With LDA, we obtain for the (100) surface of PdSe2 (Pa-3) (6.2 Å film) an electronic DOS in a window of about ±0.2 eV centered on the Fermi energy of 0.271 states/eV per atom. Calculations on the (100) surface of C54 TiSi2 (Fddd) (4.8 Å film) with PBEsol yield an electronic DOS in a window of about ±0.2 eV centered on the Fermi energy of 0.625 states/eV per atom. With r²SCAN+D4, we obtain for the (111) surface of Au3Cu (Pm-3m) (11.5 Å film) (remark: doubtful) an electronic DOS in a window of about ±0.2 eV centered on the Fermi energy of 0.411 states/eV per atom. Calculations on the (010) facet of intermetallic W3Mo2 (Fmmm) (d_slab = 8.9 Å) with PBEsol (remark: doubtful) yield an electronic DOS in a window of about ±0.2 eV centered on the Fermi energy of 0.824 states/eV per atom. With LDA, we obtain for the (11-20) facet of tungsten molybdenum nitride (WMoN2) (P3m1) (d_slab = 5.8 Å) (remark: doubtful) an electronic DOS in a window of about ±0.2 eV centered on the Fermi energy of 0.266 states/eV per atom. Calculations on the (110) facet of L10 GaMn (P4/mmm) (d_slab = 3.8 Å) with PBEsol yield an electronic DOS in a window of about ±0.2 eV centered on the Fermi energy of 1.169 states/eV per atom, a degree of spin polarisation around EF of -64.60 % and a largest single-site spin moment (m_max) of 3.181 Bohr magnetons. With PBE, we obtain for the (010) surface of CGeSi4 (Imm2) (7.2 Å film) an electronic DOS in a window of about ±0.2 eV centered on the Fermi energy of 0.234 states/eV per atom. With PBEsol, we obtain for the (100) facet of dinickel boride (I4/mcm) (d_slab = 4.9 Å) an electronic DOS in a window of about ±0.2 eV centered on the Fermi energy of 0.609 states/eV per atom. Calculations on the (100) facet of intermetallic MnFeNi2 (I-4m2) (d_slab = 7.0 Å) with PBEsol (remark: not the ground state; doubtful) yield an electronic DOS in a window of about ±0.2 eV centered on the Fermi energy of 1.206 states/eV per atom and a degree of spin polarisation around EF of -30.21 %. With PBE, we obtain for a 2D form of NbSSe (P6_3mc) (4L) an electronic DOS in a window of about ±0.2 eV centered on the Fermi energy of 0.902 states/eV per atom. With r2SCAN, we obtain for the (010) facet of intermetallic TaNb (Cmmm) (d_slab = 4.6 Å) an electronic DOS in a window of about ±0.2 eV centered on the Fermi energy of 1.353 states/eV per atom. With PBE, we obtain for titanium niobium oxide (TiNbO4) (Cmmm) an electronic DOS in a window of about ±0.2 eV centered on the Fermi energy of 0.605 states/eV per atom.